[PBEsol] Ti2CH [R-3m]: constant-volume pressure rise per kelvin at room temperature from DFT-PBEsol = 2.52 MPa/K
[PBEsol] Ti2GeC MAX phase: constant-volume pressure rise per kelvin at room temperature from DFT-PBEsol = 3.82 MPa/K
[PBEsol] orthorhombic Nb2BN [Cmcm]: constant-volume pressure rise per kelvin at room temperature from DFT-PBEsol = 5.15 MPa/K
[PBEsol] trigonal Y3PaC2H4 [P-3m1]: constant-volume pressure rise per kelvin at room temperature from DFT-PBEsol = 2.18 MPa/K, absolute value of the mean linear thermal expansion coefficient at room temperature (PBEsol) = 6.4 ×10⁻⁶ K⁻¹